crystal & symmetry & method & remark & ΔE_mix vs. Pm TiPt3Si3Ge and Pm TiPd3Si3Ge [meV atom⁻¹] \\
\hline
monoclinic TiPdPt2Si3Ge & #6 & PET-OMAD-S (machine-learned potential) & doubtful: the cell and its end members may not have kept one structure & -3.618 \\
monoclinic TiPd2PtSi3Ge & #6 & GGA-PBEsol & doubtful: the cell and its end members may not have kept one structure & 18.40 \\